formula  space group  functional  result
Rb2PbSbH  P21/m  r²SCAN+rVV10  electric field gradient V<sub>zz</sub> at H -0.042 ×10²¹ V/m²; asymmetry parameter of the electric field gradient at H 0.95; absolute value of eQV_zz/h at the hydrogen nucleus 0.0029 MHz; highest ν<sub>NQR</sub>(H) 0.0029 MHz
Cs<sub>3</sub>Zn<sub>2</sub>PaO<sub>6</sub>  P-3m1  DFT (r2SCAN)  electric field gradient V<sub>zz</sub> at Zn 22.7 ×10²¹ V/m²; asymmetry parameter of the electric field gradient at Zn 0.00; absolute value of eQV_zz/h at the zinc nucleus 66.8 MHz; highest ν<sub>NQR</sub>(Zn) 20.1 MHz; electric field gradient V<sub>zz</sub> at Pa -11.4 ×10²¹ V/m²; asymmetry parameter of the electric field gradient at Pa 0.00
Hf<sub>3</sub>Cr<sub>2</sub>Ga<sub>6</sub>  Pmmn  DFT (r2SCAN)  electric field gradient V<sub>zz</sub> at Cr 3.30 ×10²¹ V/m²; asymmetry parameter of the electric field gradient at Cr 0.24; absolute value of eQV_zz/h at the chromium nucleus 12.0 MHz; highest ν<sub>NQR</sub>(Cr) 6.04 MHz
Ba<sub>2</sub>BiAlTe<sub>5</sub>  Cmc2<sub>1</sub>  r²SCAN+rVV10  electric field gradient V<sub>zz</sub> at Bi -15.5 ×10²¹ V/m²; asymmetry parameter of the electric field gradient at Bi 0.10; absolute value of eQV_zz/h at the bismuth nucleus 158 MHz; highest ν<sub>NQR</sub>(Bi) 26.4 MHz; electric field gradient V<sub>zz</sub> at Al -1.18 ×10²¹ V/m²; asymmetry parameter of the electric field gradient at Al 0.38
NiInPuO<sub>6</sub>  P-31c  r²SCAN+U  electric field gradient V<sub>zz</sub> at Ni -1.02 ×10²¹ V/m²; asymmetry parameter of the electric field gradient at Ni 0.00; absolute value of eQV_zz/h at the nickel nucleus 3.98 MHz; highest ν<sub>NQR</sub>(Ni) 1.99 MHz; electric field gradient V<sub>zz</sub> at In -0.59 ×10²¹ V/m²; asymmetry parameter of the electric field gradient at In 0.00
C12H9ClN2O  P-1  r²SCAN+rVV10  electric field gradient V<sub>zz</sub> at O -15.5 ×10²¹ V/m²; asymmetry parameter of the electric field gradient at O 0.17; absolute value of eQV_zz/h at the oxygen nucleus 9.57 MHz; highest ν<sub>NQR</sub>(O) 2.85 MHz; electric field gradient V<sub>zz</sub> at Cl 34.3 ×10²¹ V/m²; asymmetry parameter of the electric field gradient at Cl 0.09
Cu<sub>2</sub>MnSnTe<sub>2</sub>Se<sub>2</sub>  C2  r²SCAN+rVV10  electric field gradient V<sub>zz</sub> at Se 24.8 ×10²¹ V/m²; asymmetry parameter of the electric field gradient at Se 0.05
Sr2Ru2Rh3B4  Fmmm  DFT (r2SCAN)  electric field gradient V<sub>zz</sub> at Sr -10.1 ×10²¹ V/m²; asymmetry parameter of the electric field gradient at Sr 0.83; absolute value of eQV_zz/h at the strontium nucleus 74.1 MHz; highest ν<sub>NQR</sub>(Sr) 11.6 MHz; electric field gradient V<sub>zz</sub> at Ru 13.6 ×10²¹ V/m²; asymmetry parameter of the electric field gradient at Ru 0.35
SrCuScS<sub>3</sub>  C2/m  DFT (r2SCAN)  electric field gradient V<sub>zz</sub> at Sr 2.61 ×10²¹ V/m²; asymmetry parameter of the electric field gradient at Sr 0.70; absolute value of eQV_zz/h at the strontium nucleus 19.2 MHz; highest ν<sub>NQR</sub>(Sr) 3.07 MHz; electric field gradient V<sub>zz</sub> at Cu 2.12 ×10²¹ V/m²; asymmetry parameter of the electric field gradient at Cu 0.68
Sr<sub>2</sub>MnTe<sub>3</sub>  Pnma  r²SCAN+rVV10  electric field gradient V<sub>zz</sub> at Mn -0.67 ×10²¹ V/m²; asymmetry parameter of the electric field gradient at Mn 0.60; absolute value of eQV_zz/h at the manganese nucleus 5.36 MHz; highest ν<sub>NQR</sub>(Mn) 1.51 MHz
Hf<sub>3</sub>Zn<sub>2</sub>Al<sub>3</sub>  Cmcm  DFT (r2SCAN)  electric field gradient V<sub>zz</sub> at Zn 3.38 ×10²¹ V/m²; asymmetry parameter of the electric field gradient at Zn 0.37; absolute value of eQV_zz/h at the zinc nucleus 9.96 MHz; highest ν<sub>NQR</sub>(Zn) 2.92 MHz
Sr<sub>2</sub>YReO<sub>6</sub> double perovskite  -  DFT (r2SCAN)  electric field gradient V<sub>zz</sub> at Re -20.0 ×10²¹ V/m²; asymmetry parameter of the electric field gradient at Re 0.05; absolute value of eQV_zz/h at the rhenium nucleus 936 MHz; highest ν<sub>NQR</sub>(Re) 281 MHz
Sr<sub>2</sub>PdPtGa<sub>4</sub>  Amm2  DFT (r2SCAN)  electric field gradient V<sub>zz</sub> at Pd 6.68 ×10²¹ V/m²; asymmetry parameter of the electric field gradient at Pd 0.14; absolute value of eQV_zz/h at the palladium nucleus 107 MHz; highest ν<sub>NQR</sub>(Pd) 31.9 MHz
ordered TiSb<sub>0.5</sub>P<sub>0.5</sub>  R3m  DFT (r2SCAN)  electric field gradient V<sub>zz</sub> at Sb -5.04 ×10²¹ V/m²; asymmetry parameter of the electric field gradient at Sb 0.00; absolute value of eQV_zz/h at the antimony nucleus 66.2 MHz; highest ν<sub>NQR</sub>(Sb) 19.9 MHz; electric field gradient V<sub>zz</sub> at P 1.35 ×10²¹ V/m²; asymmetry parameter of the electric field gradient at P 0.00
CuCo<sub>3</sub>S<sub>8</sub>  R-3  DFT (r2SCAN)  electric field gradient V<sub>zz</sub> at Cu 0.69 ×10²¹ V/m²; asymmetry parameter of the electric field gradient at Cu 0.00; absolute value of eQV_zz/h at the copper nucleus 3.70 MHz; highest ν<sub>NQR</sub>(Cu) 1.85 MHz; electric field gradient V<sub>zz</sub> at Co 1.89 ×10²¹ V/m²; asymmetry parameter of the electric field gradient at Co 0.98
Ca<sub>3</sub>AgIn<sub>3</sub>Si<sub>2</sub>  P-62m  DFT (r2SCAN)  electric field gradient V<sub>zz</sub> at Ca -0.71 ×10²¹ V/m²; asymmetry parameter of the electric field gradient at Ca 0.50; absolute value of eQV_zz/h at the calcium nucleus 0.700 MHz; highest ν<sub>NQR</sub>(Ca) 0.146 MHz; electric field gradient V<sub>zz</sub> at Ag -0.63 ×10²¹ V/m²; asymmetry parameter of the electric field gradient at Ag 0.00